DFT results

Crystal	System	Theory	Remark	Result
low-density amorphous structure of InGaZnO4 at 5.53 grams per cubic centimetre	O atom (bonded to 3 Ga; 3.27 Å from the defect) at an O vacancy (charge +2; the missing O was bonded to 2 In and 1 Ga; nearest metals In at 2.2 Å, Ga at 2.3 Å, In at 2.4 Å, In at 3.3 Å and Ga at 3.6 Å)	r2SCAN meta-GGA	such values missed their lab check; a learned potential made the glass	¹⁷O QCC (C_Q) 4.79 MHz; asymmetry ηQ of the quadrupole coupling tensor 0.07
a-InGaZnO (In:Ga:Zn = 1:3:2)	O atom (bonded to 2 In and 1 Ga at 1.86 to 2.20 Å), pristine, quenched model 5	LAK on r²SCAN geometries	such values missed their lab check; a learned potential made the glass	¹⁷O QCC (C_Q) -3.84 MHz
a-InGaZnO (In:Ga:Zn = 2:1:1)	O atom (bonded to 2 In, 1 Ga and 1 Zn; 2.86 Å from the defect) at interstitial H (charge -1; as H on metal; nearest metals Ga at 1.8 Å, In at 2.1 Å, Zn at 2.6 Å, Zn at 2.7 Å and In at 3.0 Å)	LAK on r²SCAN geometries	such values missed their lab check; a learned potential made the glass; usually not the lowest form at this charge	¹⁷O QCC (C_Q) 2.67 MHz
amorphous In-Ga-Zn oxide (In:Ga:Zn = 1:3:6)	O atom (bonded to 1 In and 3 Zn at 1.91 to 2.22 Å), defect-free, quenched sample 1	LAK on r²SCAN geometries	such values missed their lab check; a learned potential made the glass	¹⁷O QCC (C_Q) -3.38 MHz
a-InGaZnO (In:Ga:Zn = 10:1:1)	O atom (bonded to 2 In and 2 Zn; 3.55 Å from the defect) at interstitial H (charge +1; as a hydroxyl; nearest metals In at 2.5 Å, In at 2.6 Å, Zn at 2.8 Å, In at 3.1 Å and Ga at 3.3 Å)	LAK on r²SCAN geometries	such values missed their lab check; a learned potential made the glass	¹⁷O QCC (C_Q) 1.73 MHz
amorphous ternary oxide containing indium and zinc in a mole ratio of 2 to 1	O atom (bonded to 3 In and 1 Zn at 2.01 to 2.23 Å), pristine, quenched model 1	r²SCAN with semicore states	such values missed their lab check; a learned potential made the glass	¹⁷O QCC (C_Q) -2.88 MHz
amorphous Ga2O3	O atom (bonded to 3 Ga; 3.73 Å from the defect) at interstitial H (charge +1; as a hydroxyl; nearest metals Ga at 2.3 Å, Ga at 2.4 Å, Ga at 2.4 Å, Ga at 2.8 Å and Ga at 3.0 Å)	LAK on r²SCAN geometries	such values missed their lab check; a learned potential made the glass	¹⁷O QCC (C_Q) 3.85 MHz
amorphous In-Ga oxide (In:Ga = 3:1)	O atom (bonded to 2 In and 1 Ga; 3.31 Å from the defect) at an O vacancy (charge +2; the missing O was bonded to 1 In and 2 Ga; nearest metals Ga at 2.1 Å, In at 2.3 Å, Ga at 2.8 Å, In at 3.4 Å and Ga at 3.4 Å)	LAK on r²SCAN geometries	such values missed their lab check; a learned potential made the glass; includes a lasting rearrangement of the glass	¹⁷O QCC (C_Q) 4.68 MHz
amorphous ternary oxide containing gallium and zinc in a mole ratio of 1 to 1	O atom (bonded to 1 Ga and 2 Zn at 1.85 to 1.94 Å), pristine, quenched model 2	r²SCAN with semicore states	such values missed their lab check; a learned potential made the glass	¹⁷O QCC (C_Q) 5.16 MHz
a-InGaZnO (In:Ga:Zn = 1:2:1)	O atom (bonded to 1 In and 3 Ga at 1.85 to 2.61 Å), pristine, quenched model 1	HSE06 on r²SCAN geometries	such values missed their lab check; a learned potential made the glass	¹⁷O QCC (C_Q) 4.52 MHz
amorphous ternary oxide containing indium and gallium in a mole ratio of 1 to 1	O atom (bonded to 3 Ga at 1.81 to 2.04 Å), pristine, quenched model 3	r²SCAN with semicore states	such values missed their lab check; a learned potential made the glass	¹⁷O QCC (C_Q) 5.71 MHz
amorphous In-Ga oxide (In:Ga = 1:2)	O atom (bonded to 2 In and 2 Ga; 3.30 Å from the defect) at an O vacancy holding one H (charge +1; as H on metal; the missing O was bonded to 2 In and 1 Ga; nearest metals Ga at 1.9 Å, In at 2.2 Å, In at 2.4 Å, Ga at 3.0 Å and Ga at 3.4 Å)	LAK on r²SCAN geometries	such values missed their lab check; a learned potential made the glass	¹⁷O QCC (C_Q) 2.25 MHz
a-InGaZnO (In:Ga:Zn = 5:1:6)	O atom (bonded to 2 In and 2 Zn; 2.82 Å from the defect) at interstitial H (charge -1; as H on metal; nearest metals Zn at 1.7 Å, In at 2.0 Å, In at 2.8 Å, In at 3.0 Å and Zn at 3.1 Å)	r2SCAN meta-GGA	such values missed their lab check; a learned potential made the glass; usually not the lowest form at this charge	¹⁷O QCC (C_Q) 2.50 MHz; asymmetry ηQ of the quadrupole coupling tensor 0.88
a-InGaZnO (In:Ga:Zn = 4:2:3)	O atom (bonded to 2 In and 1 Zn; 3.53 Å from the defect) at an O vacancy (charge +2; the missing O was bonded to 2 In and 1 Zn; nearest metals Zn at 2.0 Å, In at 2.4 Å, In at 2.6 Å, In at 3.1 Å and Zn at 3.1 Å)	r2SCAN meta-GGA	such values missed their lab check; a learned potential made the glass	¹⁷O QCC (C_Q) 4.38 MHz; asymmetry ηQ of the quadrupole coupling tensor 0.47
amorphous In-Ga-Zn oxide (In:Ga:Zn = 3:1:1)	O atom (bonded to 3 In at 2.03 to 2.10 Å), defect-free, quenched sample 2	LAK on r²SCAN geometries	such values missed their lab check; a learned potential made the glass	¹⁷O QCC (C_Q) 4.56 MHz
a-InGaZnO (In:Ga:Zn = 5:1:3)	O atom (bonded to 2 In and 2 Zn at 1.89 to 2.30 Å), pristine, quenched model 1	r²SCAN with semicore states	such values missed their lab check; a learned potential made the glass	¹⁷O QCC (C_Q) -2.30 MHz
a-InGaZnO (In:Ga:Zn = 1:1:4)	O atom (of a hydroxyl; neighbours Zn at 1.99 Å (which has 4 O), Zn at 2.04 Å (5 O), Zn at 2.14 Å (5 O); H at 0.984 Å; 0.98 Å from the defect) at interstitial H (charge +1; as a hydroxyl; nearest metals Zn at 2.3 Å, Zn at 2.4 Å, Zn at 2.4 Å, Zn at 2.6 Å and Zn at 2.7 Å)	LAK on r²SCAN geometries	such values missed their lab check; a learned potential made the glass; includes a lasting rearrangement of the glass	¹⁷O QCC (C_Q) -5.73 MHz; asymmetry ηQ of the quadrupole coupling tensor 0.23
a-InGaZnO (In:Ga:Zn = 4:1:1)	O atom (bonded to 3 In and 1 Zn at 1.89 to 2.21 Å), pristine, quenched model 3	HSE06 on r²SCAN geometries	such values missed their lab check; a learned potential made the glass; the sign means little, as η is near 1	¹⁷O QCC (C_Q) -2.32 MHz
a-InGaZnO (In:Ga:Zn = 1:1:2)	O atom (bonded to 2 Ga and 1 Zn at 1.83 to 2.00 Å), pristine, quenched model 3	HSE06 on r²SCAN geometries	such values missed their lab check; a learned potential made the glass	¹⁷O QCC (C_Q) 6.23 MHz
amorphous In-Ga-Zn oxide (In:Ga:Zn = 2:1:3)	O atom (bonded to 2 In, 1 Ga and 1 Zn; 2.73 Å from the defect) at interstitial H (charge +1; as a hydroxyl; nearest metals Zn at 2.3 Å, Zn at 2.4 Å, Ga at 2.5 Å, In at 2.9 Å and In at 2.9 Å)	LAK on r²SCAN geometries	such values missed their lab check; a learned potential made the glass	¹⁷O QCC (C_Q) 3.20 MHz